1. In2O3 (Ia-3) with Mo on 3.12% of the In sites (9.5×10²⁰ cm⁻³), periodic array of neutral dopants, site beside 6 O, at the undoped r2SCAN lattice, site symmetry -3, no spin-orbit coupling: DFT-r2SCAN (remark: the same calculation in HSE06 missed its lab check; another form is close in energy, and other methods may prefer it; dopant states pin the Fermi level, so the carrier count is an estimate) rise of the absorption edge (undoped host with as many electrons in rigid bands) 0.539 eV, optical effective mass (undoped host with as many electrons in rigid bands) 0.281 m_e, unscreened plasma energy (undoped host with as many electrons in rigid bands) 1.01 eV
2. tungsten-doped rutile GeO$_2$ (P42/mnm), 6.25% Ge-site substitution, 2.2×10²¹ cm⁻³, periodic array of neutral dopants, at the undoped r2SCAN lattice, site symmetry mmm, no spin-orbit coupling: DFT-r2SCAN (remark: the same calculation in HSE06 missed its lab check; another form is close in energy, and other methods may prefer it; dopant states pin the Fermi level, so the carrier count is an estimate) rise of the absorption edge (undoped host with as many electrons in rigid bands) 0.193 eV, optical effective mass (undoped host with as many electrons in rigid bands) 0.286 m_e, unscreened plasma energy (undoped host with as many electrons in rigid bands) 0.464 eV